Simulation summary

[r²SCAN+rVV10] TiSi2O6 (amorphous), one H2O molecule, at one cell's bottleneck, in a ring of 3 Ti, 6 Si and 9 O atoms, centred 2.05 Å from the nearest atom of the undisturbed glass, closest contact H to O 1.85 Å, at the transition state (remark: a learned potential made the glass; bonds of the glass change; a lower path may be missing): 7th highest harmonic frequency of the guest (host atoms fixed) = 260 cm-1, 8th highest harmonic frequency of the guest (host atoms fixed) = 180 cm-1
[r²SCAN+rVV10] SnO2 (amorphous), one He atom, at one cell's bottleneck, in a ring of 4 Sn and 4 O atoms, centred 1.56 Å from the nearest atom of the undisturbed glass, closest contacts He to O 1.96 Å and He to O 2.04 Å, at the transition state (remark: a learned potential made the glass): highest harmonic frequency of the guest (host atoms fixed) = 900 cm-1, harmonic vibrational frequency of the guest's 2nd highest mode with the glass atoms frozen = 380 cm-1
[r²SCAN+rVV10] Y2Si2O7 (amorphous), one H2O molecule, at one cell's bottleneck, centred 1.81 Å from the nearest atom of the undisturbed glass, closest contact H to O 1.35 Å, at the transition state (remark: a learned potential made the glass; bonds of the glass change; for the intact gas, which may also react with the glass; the gas reacts beyond the saddle; a lower path may be missing): highest harmonic frequency of the guest (host atoms fixed) = 2320 cm-1, harmonic vibrational frequency of the guest's 2nd highest mode with the glass atoms frozen = 1770 cm-1, 3rd highest harmonic vibrational wavenumber of the guest in the rigid glass = 1650 cm-1, 4th highest harmonic frequency of the guest (host atoms fixed) = 1340 cm-1, 5th highest harmonic frequency of the guest (host atoms fixed) = 1140 cm-1, 6th highest harmonic frequency of the guest (host atoms fixed) = 1070 cm-1
[r²SCAN+rVV10] ZnSnO3 (amorphous), one Ne atom, at one cell's bottleneck, in a ring of 4 Sn, 1 Zn and 5 O atoms, centred 1.63 Å from the nearest atom of the undisturbed glass, closest contact Ne to O 2.20 Å, at the transition state (remark: a learned potential made the glass; the energy may include a settling of the glass): highest harmonic frequency of the guest (host atoms fixed) = 430 cm-1, harmonic vibrational frequency of the guest's 2nd highest mode with the glass atoms frozen = 260 cm-1